compound  case  theory  remark  result
defect complex of N_O and F near the interface of amorphous Al2O3 on amorphous InGaZnO4  a-InGaZnO4 side of interface 1, d = 0.2 Å  TASK  one site in one model; a metastable level in HSE06; the same calculation in HSE06 missed its lab check  trap energy E_T − E_V for the 0/-1 transition, with respect to the a-InGaZnO4 valence band 1.34 eV
vacant O site near the boundary between non-crystalline SiO2 and non-crystalline InGaZnO4 (model 2)  site with 1 Ga, 1 In and 1 Zn neighbors in amorphous InGaZnO4, 3.4 Å away from interface 2  HISS  one site in one model; a metastable level in HSE06; the glass itself may hold the carrier; includes a wider rearrangement of the stack; a lower structure may be missing; the same calculation in HSE06 missed its lab check  trap energy E_T − E_V for the +2/+1 transition, with respect to the a-InGaZnO4 valence band 3.03 eV